| formula | case | method | remark | result |
|---|---|---|---|---|
| InGaZnO4 (R3m) with Hf on 6.25% of the In sites (7.7×10²⁰ cm⁻³) | crystal with Ga and Zn in separate layers, periodic array of neutral dopants, at the undoped r2SCAN lattice, site symmetry 3m | r2SCAN | not checked against measurements; another form is close in energy, and other methods may prefer it | average first-shell distance around hafnium 2.103 Å; distance from Hf to its closest neighboring atom 2.103 Å; longest bond length around Hf 2.104 Å; Hf displacement from the substitutional site 0.07 Å; mean NN distance d<sub>NN</sub> of the replaced atom (undoped host) 2.188 Å; average relative lattice constant change expected on relaxing the supercell 0.093 % |
| InGaZnO4 (R3m) with Hf on 11.1% of the In sites (1.4×10²¹ cm⁻³) | crystal with Ga and Zn in separate layers, periodic array of neutral dopants, at the undoped r2SCAN lattice, site symmetry m | r2SCAN | not checked against measurements; the cell's shape limits the site symmetry; another form is close in energy, and other methods may prefer it | average first-shell distance around hafnium 2.101 Å; distance from Hf to its closest neighboring atom 2.098 Å; longest bond length around Hf 2.107 Å; Hf displacement from the substitutional site 0.05 Å; mean NN distance d<sub>NN</sub> of the replaced atom (undoped host) 2.188 Å |